Simulation summary

monoclinic HgAg2Br2I2 (#5), Cu-on-Ag substitution (Cu_Ag) (site 1 of 2), 1 in every 10 substituted / DFT (r2SCAN) / lattice parameter a 8.741 Å / length of lattice vector b 12.30 Å / c 6.274 Å / avg. dopant–NN distance (4 neighbors) 2.533 Å / ΔV/V (per-atom volumes) -1.281 %